DFT results

PBEsol predicts that SrMgLaIn in P4mm (remark: without LO-TO splitting) has a highest Γ-point phonon frequency of 176 cm-1.

SevenNet-l3i5 (machine-learned potential) predicts that FeIrCo4 in Pmmm (remark: not the ground state; without LO-TO splitting) has a highest Γ-point phonon frequency of 274 cm-1.

PET-OMat-S (machine-learned potential) predicts that Ti2WCu4Al in #11 (remark: without LO-TO splitting) has a highest Γ-point phonon frequency of 316 cm-1.

PET-MAD-S 1.6+D3(BJ) (machine-learned potential) predicts that KClF2 in R-3m (remark: without LO-TO splitting) has a highest Γ-point phonon frequency of 449 cm-1.

PBEsol predicts that MgZr4Zn in P4/mmm (remark: without LO-TO splitting) has a highest Γ-point phonon frequency of 221 cm-1.

SevenNet-0 (machine-learned potential) gives BiGaO3 in #14 (remark: without LO-TO splitting) a highest Γ-point phonon frequency of 582 cm-1.

PET-MAD-S 1.6 (machine-learned potential) predicts that ZrTiGe in #189 (remark: without LO-TO splitting) has a highest Γ-point phonon frequency of 286 cm-1.

PBEsol gives Ru4RhNi in P3m1 (remark: without LO-TO splitting) a highest Γ-point phonon frequency of 274 cm-1.